First-principles data

According to transition-state theory on HSE06-D3(BJ)//r2SCAN+rVV10, the reaction [C2H6N]* + MoCl5 → Cl* + [C2H6N]MoCl4 at a full inhibitor layer of (dimethylamino)trimethylsilane (bound by SiMe3(NMe2) → SiC3H9* + C2H6N*; 0.7 per nm²) on dried a-SiO2 with strained, exposed Si sites and 1.4 free OH/nm² (1.45 nm² supercell, gas pressure 10 Pa) (remark: not checked against measurements; one patch of a glass that a learned potential made; the slab has a lower form; with estimated vibrations) has a log10 of the net rate per site in s⁻¹ at 250 °C, ignoring competing reactions of -7.8, a log10 of the net rate per site in s⁻¹ at 400 °C, ignoring competing reactions of -6.3 and a log10 of the net rate per site in s⁻¹ at 550 °C, ignoring competing reactions of -5.3.
At the r2SCAN+rVV10 level, H2 adsorption on fluorinated β-Ga2O3(010) (2.9 F_t and 8.7 F_br per nm²) (adsorbed without dissociation, 0.73/nm²) (remark: the surface is metastable, as it has a lower form) shows an E_def,surf of 0.05 eV, a deformation energy of the adsorbate of 0.01 eV, an interaction energy between the distorted adsorbate and distorted surface of -0.33 eV, an Ec^nl contribution to E_ads of -0.05 eV, a ZPE change on adsorption of 0.13 eV and a highest adsorbate harmonic frequency of 4118 cm-1.
According to PBE0-D3(BJ)/SMD//B3LYP-D4, the splitting of the germanium model compound GeH(GeH3)(OH)-GeH3 at the Ge-Ge bond by the OH⁻ anion in water (extra explicit waters: 3, etchant: 1 M, mechanism: direct (no adduct), path: alternative to the lowest found) (remark: this method missed its lab check; ωB97M-V's barriers for Ge and SiGe are far above those from measured etch rates) has a free energy of activation ΔG_act (25 °C, max. rise from reactants or any prior minimum) of 76.7 kJ mol⁻¹.
At the r2SCAN+rVV10//rev-vdW-DF2 level, Mo(321) with adsorbed NH2NH (remark: the same calculation in rev-vdW-DF2 missed its lab check) shows a formation energy with NH3(g) and H2(g) as reference states of -0.35 eV.
According to ωB97X-D3(BJ), gaseous In(OH)⁺ (doublet, cation of: hydroxoindium) has a R_In–O of 1.992 Å.
According to r2SCAN, germanium (Fd-3m, no. 227) (tensile axis ∥ [211], all other σij = 0) has a tensile modulus at low strain of 135 GPa.
At the transition-state theory on HSE06-D3(BJ)//r2SCAN+rVV10 level, the reaction O-H* + Hf(NMe2)4 → O-Hf(NMe2)3* + HNMe2 (Hf(NMe2)4 = tetrakis(dimethylamido)hafnium) at a full inhibitor layer of benzenethiol (bound by PhSH + OH* → C6H5S* + H2O; 4.2 per nm²) on amorphous HfO2 with 6.7 OH per 100 Å² of surface (1.19 nm² supercell, gas pressure 10 Pa) (remark: not checked against measurements; a surface atom is drawn up, over an unknown barrier; from a constrained structure, not a true saddle; one patch of a glass that a learned potential made; other bonds change too; with estimated vibrations) shows a log10 of the net rate per site in s⁻¹ at 150 °C, ignoring competing reactions of -34.0, a log10 of the net rate per site in s⁻¹ at 250 °C, ignoring competing reactions of -28.6 and a log10 of the net rate per site in s⁻¹ at 350 °C, ignoring competing reactions of -24.8.
At the r2SCAN+rVV10//rev-vdW-DF2 level, SiH3N(C(CH3)(NCH3))(CH3) adsorbed on Si-terminated CoSi2(111) (remark: the same calculation in rev-vdW-DF2 missed its lab check) shows an adsorption energy, with more negative values meaning stronger binding of -1.25 eV and an E_f (vs. CH4(g), NH3(g), SiH4(g), H2(g)) of 3.62 eV.
At the r2SCAN ΔSCF on HSE06 geometries level, a Si atom (bonded to 3 N at 1.86 to 2.04 Å; 0.0 Å from the defect's centre; 1.0 Å into the amorphous Si3N4 from the interface at the N face (000-1) of Al0.25Ga0.75N) at a Si dangling bond (backed by three N) (charge -1; 1.0 Å into the amorphous Si3N4 from the interface at the N face (000-1) of Al0.25Ga0.75N) in a stack of Si3N4/Al0.25Ga0.75N structure with polar interfaces (remark: atoms' shifts narrowly missed their lab check; one small model of the interface; the frozen core made Si's shifts 12% too large in test molecules) shows a ΔBE (Si 2p, same atom, with defect minus without) of -1.78 eV.
According to r2SCAN+rVV10, Hf(NEt2)4 adsorbed on TiN(111), with a full layer of O in the places of the next N (coverage 0.68 per nm², intact) (remark: an idealized termination; a bond of the surface opens) has a length of the shortest adsorbate-to-surface N-Ti bond of 2.03 Å, a largest Δd(Hf-N) on adsorption of 0.220 Å, a largest Δd(C-N) on adsorption of 0.065 Å and a largest Δd(C-H) on adsorption of -0.014 Å.
According to ωB97X-D3(BJ), gaseous WClBr2⁻ (quintet, anion of: dibromochlorotungsten) has an ω_1 (harmonic, 6 modes in ascending order) of 47 cm-1, an ω_2 (harmonic, 6 modes in ascending order) of 67 cm-1, an ω_3 (harmonic, 6 modes in ascending order) of 75 cm-1, an ω_4 (harmonic, 6 modes in ascending order) of 225 cm-1, an ω_5 (harmonic, 6 modes in ascending order) of 229 cm-1 and an ω_6 (harmonic, 6 modes in ascending order) of 323 cm-1.
At the HSE06 on r2SCAN+rVV10 geometries level, w-Al0.75Sc0.25N with Mg at 6.25% of the metal sites and charge-balancing vacancies at 2.08% of the N sites (cell and ions relaxed to zero stress, single Al33Sc12Mg3N47 SQS cell) (remark: this method missed its lab check) shows a calculated E_gap (counting any defect levels) of 2.38 eV.
At the optB88-vdW//rev-vdW-DF2 level, the reaction CH3CH2CH2CH3* → CH3CH2CH2CH2* + H* on Ni(111) (remark: the same calculation in rev-vdW-DF2 missed its lab check) shows an activation barrier relative to the adsorbed reactant of 0.87 eV and an ETS − E(gas-phase reactant) of 0.29 eV.
According to r2SCAN ΔSCF on r2SCAN+rVV10 geometries, a surface N atom (bonded to 3 Al, and to Al of the adsorbate; level with the adsorbate-free surface's top heavy atom) beside intact adsorbed AlMe3 on bare AlN(10-10) (coverage 1.08 per nm²) (remark: its lab check passed, but had no case like this; at best metastable, as a reacted form is lower) has a N 1s core ionization energy (relative to the vacuum level of the surface with no adsorbate, calibrated using one experimental peak) of 400.99 eV, a N 1s binding energy shift relative to the substrate peak of -0.12 eV, an initial-state component of the N 1s binding energy shift with respect to the substrate line of -0.30 eV and a N 1s final-state shift vs. the substrate line of 0.18 eV.
At the RPBE//rev-vdW-DF2 level, the reaction CoCp(CO)* → Co(Cp)* + CO* on Al/Co-terminated CoAl(110) (remark: this method puts whole depositions too far uphill; may include the slab's own magnetism) shows an energy change of the surface reaction, each species adsorbed on its own of -0.76 eV.
At the B2GP-PLYP-D3(BJ)//ωB97X-D3(BJ) level, the gas-phase electron-impact dissociative ionization e + CCl2I → CClI⁺ + Cl + 2e (remark: not checked against measurements) shows a thermochemical threshold Eth(0 K) of 11.46 eV.